DFT results

At the r²SCAN level, Cu2S3TeV (Cm) shows a DOS within ~0.4 eV of EF of 0.452 states/eV per atom.

According to PET-OMAD-S (machine-learned potential), Al2BSb3 (I-4m2) has a volume per atom of 25 Å^3/atom.

According to AM05, anti-ReO3 Cu3N (uniaxial strain ∥ [111]: +3%, transverse dimensions constant) has a total energy per atom referenced to zero strain of 5.432 meV atom⁻¹ and a longitudinal stress in uniaxial tension (+) or compression (−) of 4.358 GPa.

At the HSEsol level, Ca3GaO (Pm-3m) (+1.6% (001) biaxial strain) (remark: doubtful: the k-mesh, or the interpolation on it, may be too coarse) shows a total energy per atom referenced to zero strain of 4.272 meV atom⁻¹ and a mean biaxial stress (tension positive) of 1.860 GPa.

At the HISS level, Hf4PtAg (P4/mmm) shows an elastic tensor component C33 of 165.3 GPa, an elastic tensor component C44 of 81.89 GPa, a VRH Poisson's ratio of 0.292, a polycrystalline longitudinal elastic wave velocity vl of 4.008 km/s, a transverse elastic wave velocity in the polycrystal of 2.174 km/s and a ΘD (elastic) of 265.5 K.

At the evGW0@r2SCAN level, O4RhScZn (Imma) shows a theoretical minimum direct energy gap of 2.480 eV.

According to DD-RSH-CAM, MgSc2Se2Te2 (P1) has a theoretical minimum direct energy gap of 3.287 eV.

According to r²SCAN, Sc2PdPtZn (Cm) has a volume per atom of 18 Å^3/atom.

At the PET-OMat-S (machine-learned potential) level, NiAu2CuSn2 (Immm) (+2.25% uniaxial strain along [001], other dimensions held) shows a lowest zone-center optical phonon frequency (negative if imaginary) of 45.16 cm-1.

At the DD-PBE0 level, orthorhombic GaLaO3 (sheared by +3.6% between the [100] and [010] axes) shows a theoretical band gap of 5.8 eV. Measurements on unstrained GaLaO3 (orthorhombic perovskite, Pnma) find a band gap of 4.4 eV.

According to HSE, Ag2CoSn (P63/mmc) (remark: doubtful: the run may have ended in a false, metastable or unconverged electronic or spin state) has a lowest zone-center optical phonon frequency (negative if imaginary) of -407.1 cm-1.

At the HSE level, HfMoTaW (Cmm2) (with the lattice vectors of TiTaWMo) shows a theoretical band gap of 0.0 eV.